Simulation summary

crystal; space group; case; method; remark; result
CdZrN2; I4_1/amd; uniaxial strain ∥ [001]: +1.5%; HSE; -; "calculated smallest direct gap 2.598 eV; energy relative to the unstrained cell 0.956 meV/atom; uniaxial stress, positive in tension 1.699 GPa"
Lu3YO6; R-3; same cell size and shape as Lu3ScO6; HSE; -; calculated smallest direct gap 5.742 eV
Ag2ZnSiSSe3; Cm; same cell size and shape as Ag2CdSiSSe3; M06; -; calculated smallest direct gap 1.842 eV
PbSnS2; Amm2; -; HISS; doubtful: the k-points may have missed a band edge, or a crossing of bands; calculated smallest direct gap 1.913 eV
Cd4OS3; Pmn2_1; uniaxial strain ∥ [100]: +3%; PBEsol+D3; -; calculated smallest direct gap 0.691 eV
Sr2Ge3S8; C2/m; -; HSE; -; calculated smallest direct gap 1.506 eV
C6H3I3; P212121; at 1.5 GPa; DSH; -; calculated smallest direct gap 4.743 eV
In2CrO6; I-42m; same cell size and shape as In2MoO6; HSE; -; calculated smallest direct gap 3.225 eV